Calculated properties

According to r²SCAN, Pb3Cd5S8 in P3m1, no. 156 has a formation enthalpy of -0.65 eV/atom.
According to r²SCAN, SnS3 in P4/nmm, no. 129 has a formation enthalpy of 0.09 eV/atom.